First-principles data

## Ge2 Ni6 P1 (P-62m), at p = 6 GPa
r2SCAN meta-GGA results
calculated electronic band gap: 0.00 eV

## Li2 O6 P1 Ta1 (P4/m), at p = 8 GPa
DFT (PBE) results
cell volume per atom: 9.3 Å³/atom